First-principles data

crystal  system  theory  remark  stable charge across the gap of amorphous In3GaZn2O8 [e]
near-interfacial V_O defect with one H atom added, a-HfO$_{2}$ on a-In$_{3}$GaZn$_{2}$O$_{8}$  2.0 Å into the amorphous HfO2 from interface 1  HISS  one site in one model; shallow levels aren't counted; the passivant doesn't stay bonded at the defect; its depth differs with its charge  3
W on In's site with added H near the interface of amorphous Al2O3 on amorphous In3GaZn2O8  0.3 Å into the amorphous In3GaZn2O8 from interface 1  r²SCAN  one site in one model; shallow levels aren't counted  4